DFT results

1. AlCo [C2/m, no. 12], biaxially strained by +2% in the (010) plane: PBEsol density of states within about 0.2 eV of the Fermi level 0.781 states/eV per atom, spin polarisation near the Fermi level -18.83 %, largest spin moment on one atom 0.364 μB
2. Sb6C5O5 [Cm, no. 8]: r²SCAN mean electron effective mass 0.39 electron masses